First-principles data

Calculations on rhombohedral ordered W₀.₅Mo₀.₅B₂ in No. 166 with PET-OMAD-S (machine-learned potential) yield an enthalpy of formation of -0.43 eV per atom.

Calculations on orthorhombic MnNiSSe in No. 26 (-1% uniaxial strain along [100]) with PBEsol yield a net magnetic moment μ of 0.75 μB per atom.

With PBEsol, we obtain for orthorhombic Cs₂CdSnBr₅Cl in No. 38 (at 4 GPa) a maximum first-shell bond length around chlorine of 2.629 Å and a change in cell volume of -10.84 %.

Calculations on monoclinic Ni₃Ag₃Sn₂ in No. 6 (+1.2% biaxial strain in the (001) plane) with PBEsol yield a mean density of states in a window of roughly ±0.2 eV centred on E_F of 0.509 states/eV per atom.